amorphous SiO2 with 4.1 OH per nm², N atom (bonded to 2 C and Zr; one of 3 alike) of intact adsorbed Zr(NMe2)4, coverage 0.69 per nm² | r2SCAN on r2SCAN+rVV10 geometries (remark: one small patch, and a learned potential made the glass; the surface is metastable, as it has a lower form; at best metastable, as a reacted form is lower) | Bader charge of N (ground state) -1.27 e | Bader charge of N (with the core hole, counting its charge) -1.21 e | adsorbate's gain of Bader electrons with the core hole (which overstates the charge transfer) 0.08 | range of the initial-state N 1s shifts over the like atoms (highest less lowest) 0.13 eV
Ir(111) with a quarter monolayer of O adsorbed at fcc hollows in a (2×2) pattern, N atom (bonded to N, and to Ir of the surface) of intact adsorbed N2O, coverage 0.98 per nm² | r2SCAN on r2SCAN+rVV10 geometries (remark: at best metastable, as a reacted form is lower) | Bader charge of N (ground state) 0.18 e | Bader charge of N (with the core hole, counting its charge) -0.51 e | adsorbate's gain of Bader electrons with the core hole (which overstates the charge transfer) 0.78